Computed values

Task: estimate the HSE06 result for the (100) surface of AuAsO4 (I-4) (9.0 Å film).
Answer: computed E_g^dir 3.396 eV